First-principles data

formula  system  method  remark  isotropic ⁹¹Zr hyperfine coupling a [MHz]
m-ZrO2  H interstitial neighboring an Al-for-Zr substitution (H_i–Al_Zr), charge -1, spin 1/2, about C1 symmetry, nucleus: Zr with 7 O at 2.08 to 2.25 Å, 3.31 Å from the atom with the most spin  HSE06  hardly checked against measurements for such a metal; this charge is never the stable one; much of the isotropic part may be the PAW potential's error; the isotropic part is numerically unsure by about 3 MHz; the orbital term is left out, and may be large; the isotropic part lacks core polarization  23.1